[HISS] ZnAlPS (R3m), (11-20)-oriented surface, slab thickness = 17.2 Å (remark: doubtful: it includes the strain energy of another functional's geometry): surface energy = 0.81 J/m²
[HSE12s] CaLaAgTe3 (P21/m), (110) surface, 7.7 Å film: electron affinity (EA) = 3.18 eV
[PET-OMat-S (machine-learned potential)] Sn2Si3Ge2C (Pm): V/N = 21.7 A^3/atom
[r²SCAN] Ag2HgSnSe2Te2 (C2), Au substituting for Ag (AuAg), substituted fraction x = 1/8: calculated energy gap between occupied and unoccupied states = 0.147 eV
[HSE06+D3] MgSnSi2O6 (R3), sheet, 1 layer (remark: doubtful): harmonic average of the effective mass of holes over crystal directions = 6.407 m_0
[r2SCAN+D3(BJ)] Cu2O3 (copper(III) oxide) (Fdd2), (010)-oriented surface, slab thickness = 5.9 Å: IP = 6.95 eV
[r²SCAN] ilmenite-type zinc metatitanate, Ag substituting for Zn (AgZn), substituted fraction x = 1/8: total spin moment ms of the cell = 1 μB, largest local magnetic moment (spin contribution) = 0.447 μB
[PBEsol] In2GaTe2Se (Imm2), (100) surface, 6.3 Å film: D(E) averaged from about 0.2 eV below to about 0.2 eV above EF = 0.500 states/eV per atom
[PBEsol] monoclinic scandium oxide, Cd substituting for Sc (CdSc) (site 2 of 3), substituted fraction x = 1/18 (remark: doubtful: the moment doesn't fit the electron count, so bands are partly filled on this k-mesh): calculated widest DOS gap near the Fermi level EF = 3.426 eV, calculated energy gap between occupied and unoccupied states = 0.000 eV; vs observed: undoped Sc2O3 (Ia-3): band gap 6.0 eV (approximate)
[r2SCAN-L] PdPtPTe3 (C2/m) (remark: doubtful: it includes the strain energy of another functional's geometry): formation energy referenced to the P-3m1 phases of Pd2PTe3 and Pt2PTe3 = 5.086 meV/atom
[r²SCAN] Ca4IrO6 (R-3c), Ag substituting for Ca (AgCa) (8-fold site), substituted fraction x = 1/16: substitutional energy = 6.23 eV
[r²SCAN] beta-Ti3Au (Pm-3n), Mo substituting for Au (MoAu), doped with 12.5% molybdenum: D(E) averaged from about 0.4 eV below to about 0.4 eV above EF = 1.145 states/eV per atom
[r²SCAN] CsCaInBr6 (P312), Rb substituting for Cs, 1 in 6: substitutional energy = 0.18 eV
[PET-MAD-S 1.6 (machine-learned potential)] Ta2Mo2Si2BC5 (Cm), small pair separation (remark: doubtful: the cells may differ in a second way, such as a distortion that only some of them made, so their differences needn't come from the stated change): pair binding energy (negative = bound) = -5.871 eV
[rev-vdW-DF2] Pd5Se8 (I-4m2), neutral Pd vacancy (6-fold site), 26-atom cell, Pd-rich (remark: doubtful: it includes the strain energy of another functional's geometry): E_f = 1.88 eV
[HSE06] Mg6AuGa, (100) film, about 7 Å thick ({110} on the underlying tetragonal axes): D(E) averaged from about 0.2 eV below to about 0.2 eV above EF = 0.305 states/eV per atom